1. full-Heusler Ni2TiSn: BEEF-vdW net magnetization 0.00 μB per atom
2. tetragonal cesium superoxide: rVV10 net magnetization 0.33 μB per atom
3. Ni3TeO6 in R3: DFT (PBEsol) net magnetization 0.20 μB per atom
4. inverse spinel magnesium ferrite in Imma: rev-vdW-DF2 net magnetization 0.02 μB per atom [lab value: MgFe2O4 (spinel, Fd-3m): saturation moment per atom 0.157 μB (extrapolated to 0 K)]